Computed values

According to LAK ΔSCF on r2SCAN geometries, an In atom (neighbours O at 2.09, 2.14, 2.16, 2.21 and 2.47 Å; H at 1.96 Å; nearest metal Zn at 2.97 Å; 1.96 Å from the defect) at interstitial H (charge -1; as H on metal; nearest metals In at 2.0 Å, In at 2.0 Å, Ga at 2.6 Å, Zn at 3.2 Å and In at 3.3 Å) in amorphous In-Ga-Zn oxide (In:Ga:Zn = 2:3:1) (remark: not checked against measurements; a learned potential made the glass; usually not the lowest form at this charge; without the cell's charged background, about 0.2 eV higher per unit of positive charge) has an In 3d binding energy relative to the average for indium in the defect-free film of -0.19 eV.
At the LAK ΔSCF on r2SCAN geometries level, the nearest metal to an H on metal at interstitial H (charge -1) in amorphous In2O3 (remark: not checked against measurements; a learned potential made the glass; without the cell's charged background, about 0.2 eV higher per unit of positive charge; some sites aren't minima in HSE06; some sites include a lasting rearrangement of the glass; most sites probably have a lower form) shows an In 3d binding energy minus its mean value in the defect-free film (averaged over 28 In sites) of -0.16 eV, a lowest In 3d binding energy shift among 28 In sites with respect to the In average in the defect-free film of -0.57 eV, an In 3d binding energy minus its mean over In atoms in the defect-free film, highest of 28 sites where the atom in question is In of 0.28 eV, an In 3d core-level binding energy shift relative to the In average in the defect-free film, averaged over the 8 sites bonded to 4 O and 1 H of -0.12 eV, an In 3d core-level binding energy shift relative to the In average in the defect-free film, averaged over the 16 sites bonded to 5 O and 1 H of -0.23 eV and an In 3d core-level binding energy shift relative to the In average in the defect-free film, averaged over the 3 sites bonded to 6 O and 1 H of 0.04 eV.
According to r2SCAN ΔSCF, a metal with a share of the trapped electrons at an O vacancy (charge 0) in non-crystalline In–Ga–Zn oxide with [In]:[Ga]:[Zn] = 3:2:1 (remark: not checked against measurements; a learned potential made the glass; some sites may ionize in a larger cell; some sites aren't minima in HSE06; some sites include a lasting rearrangement of the glass) has an In 3d binding energy minus its mean value in the defect-free film (averaged over 28 In sites) of -0.38 eV, a lowest In 3d binding energy shift among 28 In sites with respect to the In average in the defect-free film of -1.03 eV, an In 3d binding energy minus its mean over In atoms in the defect-free film, highest of 28 sites where the atom in question is In of 0.23 eV, a 1σ of the In 3d CLS (N = 28 sites with In as that atom) of 0.28 eV, an In 3d XPS binding-energy shift from the element's average in the defect-free film (mean over the 5 sites 3-fold coordinated by O) of -0.35 eV and an In 3d XPS binding-energy shift from the element's average in the defect-free film (mean over the 14 sites 4-fold coordinated by O) of -0.40 eV.
According to LAK ΔSCF on r2SCAN geometries, an In atom (neighbours O at 2.06, 2.13, 2.16 and 2.19 Å; H at 1.87 Å; nearest metal Ga at 3.14 Å; 1.87 Å from the defect) at interstitial H (charge -1; as H on metal; nearest metals In at 1.9 Å, In at 2.0 Å, Ga at 2.7 Å, In at 3.2 Å and In at 3.2 Å) in amorphous In-Ga oxide (In:Ga = 3:1) (remark: not checked against measurements; a learned potential made the glass; usually not the lowest form at this charge; includes a lasting rearrangement of the glass; without the cell's charged background, about 0.2 eV higher per unit of positive charge) has an In 3d binding energy relative to the average for indium in the defect-free film of 0.05 eV.
At the LAK ΔSCF on r2SCAN geometries level, an In atom (with a share of the trapped electrons; neighbours O at 2.20, 2.22, 2.27, 2.30 and 2.44 Å; nearest metal Ga at 2.93 Å; 2.07 Å from the defect) at an O vacancy (charge 0; the missing O was bonded to 1 In and 2 Ga; nearest metals Ga at 1.5 Å, In at 2.1 Å, Ga at 2.1 Å, In at 3.0 Å and In at 3.5 Å) in amorphous In-Ga oxide (In:Ga = 2:1) (remark: not checked against measurements; a learned potential made the glass) shows an In 3d binding energy relative to the average for indium in the defect-free film of 0.11 eV.
According to LAK ΔSCF on r2SCAN geometries, an In atom (with a share of the trapped electrons; neighbours O at 2.14, 2.15, 2.26 and 2.42 Å; nearest metal In at 2.84 Å; 2.02 Å from the defect) at an O vacancy holding one H (charge -1; as H on metal; the missing O was bonded to 3 In and 1 Zn; nearest metals In at 1.6 Å, In at 2.0 Å, Zn at 2.3 Å, In at 2.7 Å and In at 3.6 Å) in indium zinc oxide (amorphous, 1 In per 3 Zn) (remark: not checked against measurements; a learned potential made the glass; it may ionize in a larger cell; metals trap two of the electrons, and in HSE06 such forms are almost never as stable as charge +1; without the cell's charged background, about 0.2 eV higher per unit of positive charge) has an In 3d binding energy relative to the average for indium in the defect-free film of -0.59 eV.
According to LAK ΔSCF on r2SCAN geometries, an In atom (with a share of the trapped electrons; neighbours O at 2.18, 2.20, 2.27 and 2.33 Å; nearest metal Ga at 2.60 Å; 2.45 Å from the defect) at interstitial H (charge -1; as a hydroxyl; nearest metals In at 2.4 Å, Ga at 2.6 Å, In at 2.8 Å, Ga at 3.1 Å and Ga at 3.3 Å) in indium gallium oxide (amorphous, 1 In per 1 Ga) (remark: not checked against measurements; a learned potential made the glass; metals trap two of the electrons, and in HSE06 such forms are almost never as stable as charge +1; without the cell's charged background, about 0.2 eV higher per unit of positive charge) has an In 3d binding energy relative to the average for indium in the defect-free film of -0.15 eV.
At the HSE06 ΔSCF on r2SCAN geometries level, an In atom (neighbours O at 2.07, 2.07, 2.08, 2.13 and 2.23 Å; nearest metal Zn at 3.25 Å; 2.8 Å from the defect) at interstitial H (charge +1; as a hydroxyl; nearest metals Zn at 2.3 Å, In at 2.6 Å, In at 2.7 Å, In at 2.8 Å and In at 3.0 Å) in indium zinc oxide (amorphous, 2 In per 1 Zn) (remark: not checked against measurements; a learned potential made the glass; without the cell's charged background, about 0.2 eV higher per unit of positive charge) shows an In 3d binding energy relative to the average for indium in the defect-free film of -0.07 eV.
According to HSE06 ΔSCF on r2SCAN geometries, an In atom (neighbours O at 2.07, 2.10, 2.12, 2.14 and 2.19 Å; nearest metal In at 3.14 Å; 2.56 Å from the defect) at interstitial H (charge +1; as a hydroxyl; nearest metals Zn at 2.5 Å, In at 2.6 Å, In at 2.6 Å, In at 3.0 Å and Zn at 3.2 Å) in amorphous In-Zn oxide (In:Zn = 5:1) (remark: not checked against measurements; a learned potential made the glass; without the cell's charged background, about 0.2 eV higher per unit of positive charge) has an In 3d binding energy relative to the average for indium in the defect-free film of 0.22 eV.
At the LAK ΔSCF on r2SCAN geometries level, an In atom (neighbours O at 2.09, 2.10, 2.12, 2.20 and 2.25 Å; nearest metal Zn at 3.11 Å) in amorphous In-Ga-Zn oxide (In:Ga:Zn = 2:1:3) (defect-free, quenched sample 6) (remark: not checked against measurements; a learned potential made the glass) shows an In 3d binding energy relative to the average for indium in the defect-free film of 0.23 eV.
According to HSE06 ΔSCF on r2SCAN geometries, a metal with a share of the trapped electrons at an O vacancy (charge 0) in indium gallium oxide (amorphous, 1 In per 5 Ga) (remark: not checked against measurements; a learned potential made the glass; some sites include a lasting rearrangement of the glass) has an In 3d binding energy minus its mean value in the defect-free film (averaged over 11 In sites) of -0.39 eV, a lowest In 3d binding energy shift among 11 In sites with respect to the In average in the defect-free film of -0.75 eV, an In 3d binding energy minus its mean over In atoms in the defect-free film, highest of 11 sites where the atom in question is In of 0.01 eV, a 1σ of the In 3d CLS (N = 11 sites with In as that atom) of 0.26 eV, an In 3d XPS binding-energy shift from the element's average in the defect-free film (mean over the 7 sites 4-fold coordinated by O) of -0.38 eV and an In 3d XPS binding-energy shift from the element's average in the defect-free film (mean over the 3 sites 5-fold coordinated by O) of -0.55 eV.
According to HSE06 ΔSCF on r2SCAN geometries, an In atom (with a share of the trapped electrons; neighbours O at 2.03, 2.13, 2.13, 2.30 and 2.40 Å; nearest metal In at 2.90 Å; 2.17 Å from the defect) at an O vacancy (charge 0; the missing O was bonded to 4 In; nearest metals In at 2.0 Å, In at 2.1 Å, In at 2.2 Å, In at 2.6 Å and Ga at 3.5 Å) in non-crystalline In–Ga–Zn oxide with [In]:[Ga]:[Zn] = 3:1:2 (remark: not checked against measurements; a learned potential made the glass; includes a lasting rearrangement of the glass) has an In 3d binding energy relative to the average for indium in the defect-free film of -0.49 eV.